Computed values

Ru₂Ir₉Co [P4/mmm] (-1% (100) biaxial strain) was studied in GGA-PBEsol, where its density of states N(E) averaged over approximately EF ± 0.4 eV equals 0.974 states/eV per atom, its spin polarization around the Fermi energy equals -0.22 %, its elastic strain energy equals 5.928 meV/atom and its average in-plane normal stress (+ tensile, − compressive) equals -6.989 GPa.
Mn2IrCo2PdAl2 [Imma] was studied in GGA-PBEsol, where its density of states N(E) averaged over approximately EF ± 0.4 eV equals 0.451 states/eV per atom, its spin polarization around the Fermi energy equals 40.92 %, its maximum spin magnetic moment on a single atom equals 3.240 μB and its energy difference ΔE with respect to the P4̄m2 ordered configuration equals 34.34 meV/atom.
Within DFT-LDA, Sb₃Ga₃P₂As₄ [P3m1] is found to have a density of states N(E) averaged over approximately EF ± 0.4 eV of 0.313 states/eV per atom.
Within r²SCAN, Fe₂Pd₆Au [Fmmm] (alternating spin-up and spin-down (100) planes) is found to have a density of states N(E) averaged over approximately EF ± 0.4 eV of 0.731 states/eV per atom and a maximum spin magnetic moment on a single atom of 3.432 μB.